Within DFT (PBEsol), a neutral W vacancy in WGe2 (I4/mmm) (48-atom cell) is found to have a density of states within about 0.4 eV of the Fermi level of 0.225 states/eV per atom.
Within PBE+D3(BJ), Cu2STe (P4mm) is found to have a density of states within about 0.4 eV of the Fermi level of 0.554 states/eV per atom.
Within RPBE, SrPd2Ge2 (I4/mmm, No. 139) is found to have a density of states within about 0.4 eV of the Fermi level of 0.543 states/eV per atom.
Within DFT-LDA, WN (P63mc, No. 186) is found to have a density of states within about 0.4 eV of the Fermi level of 0.640 states/eV per atom.
Within DFT (r2SCAN), a neutral V-on-Zr antisite in C15 ZrV2 (Fd-3m) (24-atom cell) is found to have a density of states within about 0.4 eV of the Fermi level of 1.839 states/eV per atom.
Within LAK, neutral V_Pt in CaF2-type PtAl2 (48-atom cell) (remark: doubtful) is found to have a density of states within about 0.4 eV of the Fermi level of 0.358 states/eV per atom.
Within DFT (PBEsol), Mg substituting for Au (next to 2 Ag, 6 Au and 4 Pd) in PdAu2Ag (P2/m) (12.5% Mg) is found to have a density of states within about 0.4 eV of the Fermi level of 0.302 states/eV per atom.
TaPbS2 (P63/mmc, No. 194) was studied in AM05 (remark: doubtful), where its density of states within about 0.4 eV of the Fermi level equals 0.341 states/eV per atom.
Neutral Hf_Zr in HfZrN2 (R-3m, No. 166) (28-atom cell) was studied in DFT (r2SCAN), where its density of states within about 0.4 eV of the Fermi level equals 0.307 states/eV per atom.
Within DFT (r2SCAN), neutral V_Ni in L12 PtNi3 (Pm-3m, No. 221) (32-atom cell) is found to have a density of states within about 0.4 eV of the Fermi level of 1.133 states/eV per atom, a spin polarisation near the Fermi level of -71.38 %, a net spin moment of the cell of 22.97 μB and a largest spin moment on one atom of 1.046 μB.
Within DFT (PBE), MnP-type PtGe (Pnma) is found to have a density of states within about 0.4 eV of the Fermi level of 0.291 states/eV per atom.
Within DFT-LDA, SrLaSn8 (Amm2, No. 38) is found to have a density of states within about 0.4 eV of the Fermi level of 0.504 states/eV per atom.
Neutral V_S (site 4 of 4) in PtSSe (P3m1, No. 156) (36-atom cell) was studied in GFN1-xTB (tight binding), where its density of states within about 0.4 eV of the Fermi level equals 0.358 states/eV per atom.
Al_Si (site 2 of 4) in Ti3PtSi4 (Pm, No. 6) (25% Al) was studied in DFT (PBE), where its density of states within about 0.4 eV of the Fermi level equals 0.582 states/eV per atom.
Within DFT (PBE), neutral V_Nb in rocksalt NbC (Fm-3m, No. 225) (54-atom cell) is found to have a density of states within about 0.4 eV of the Fermi level of 0.339 states/eV per atom.
hcp Zn (P63/mmc, No. 194) was studied in optB88-vdW, where its density of states within about 0.4 eV of the Fermi level equals 0.197 states/eV per atom.
Within DFT (PBEsol), neutral V_Sn (next to 4 Ge) in Sn2SiGe7 (Cm, No. 8) (30-atom cell) is found to have a density of states within about 0.4 eV of the Fermi level of 0.244 states/eV per atom.
Neutral v_V in TiVO4 (P1, No. 1) (36-atom cell) was studied in DFT (r2SCAN) (remark: doubtful), where its density of states within about 0.4 eV of the Fermi level equals 0.100 states/eV per atom and its spin polarisation near the Fermi level equals 73.37 %.
Neutral V_C (next to 6 Ti) in TiNbAlC (P-3m1, No. 164) (32-atom cell) was studied in DFT (PBEsol), where its density of states within about 0.4 eV of the Fermi level equals 0.443 states/eV per atom.
Within DFT (PBEsol), C_N (next to 2 Hf and 4 Ti) in HfTiN2 (P4/mmm, No. 123) (1 in 16) is found to have a density of states within about 0.4 eV of the Fermi level of 0.379 states/eV per atom.
Within DFT-LDA, Al_Ga in theta-CuGa2 (P4/mmm, No. 123) (25% Al) is found to have a density of states within about 0.4 eV of the Fermi level of 0.244 states/eV per atom.
Within DFT (PBEsol), Pd2Si (P31m, No. 157) is found to have a density of states within about 0.4 eV of the Fermi level of 0.203 states/eV per atom.
Within r²SCAN+rVV10, neutral Lu_i in cubic LuH2 (24-atom cell) (remark: doubtful) is found to have a density of states within about 0.4 eV of the Fermi level of 0.297 states/eV per atom.
Within DFT (PBEsol), Ni_Fe (4-fold site) in Fe2Co3Ag3 (P4mm, No. 99) (12.5% Ni) is found to have a density of states within about 0.4 eV of the Fermi level of 0.852 states/eV per atom, a spin polarisation near the Fermi level of -61.31 %, a net spin moment of the cell of 39.25 μB and a largest spin moment on one atom of 2.879 μB.
Ni_Si (site 3 of 3) in ZrTi3Si4 (Cmc21, No. 36) (1 in 16) was studied in AM05, where its density of states within about 0.4 eV of the Fermi level equals 0.513 states/eV per atom.
B1 SiC was studied in DFT (PBEsol) (remark: doubtful), where its density of states within about 0.4 eV of the Fermi level equals 0.119 states/eV per atom.
Within DFT (PBEsol), Cl_B (site 1 of 2) in TaNbB2 (Amm2, No. 38) (7.14% Cl) is found to have a density of states within about 0.4 eV of the Fermi level of 0.337 states/eV per atom.
Within vdW-DF, Br_Te (next to 3 W) in WVS2Te2 (P3m1, No. 156) (25% Br) is found to have a density of states within about 0.4 eV of the Fermi level of 0.537 states/eV per atom, a spin polarisation near the Fermi level of -14.80 %, a net spin moment of the cell of 1.335 μB and a largest spin moment on one atom of 0.652 μB.
Within optB88-vdW, WMoS2Te2 (Pm, No. 6) is found to have a density of states within about 0.4 eV of the Fermi level of 0.304 states/eV per atom.
Neutral V_Al (site 5 of 5) in WMoAl10 (P312, No. 149) (36-atom cell) was studied in DFT (PBE), where its density of states within about 0.4 eV of the Fermi level equals 0.284 states/eV per atom.
Within DFT (PBEsol), Ti2Ru2IrRhAl2 (I4mm, No. 107) is found to have a density of states within about 0.4 eV of the Fermi level of 0.289 states/eV per atom.
Within revPBE, WMoS2O2 (Cmmm, No. 65) is found to have a density of states within about 0.4 eV of the Fermi level of 0.558 states/eV per atom.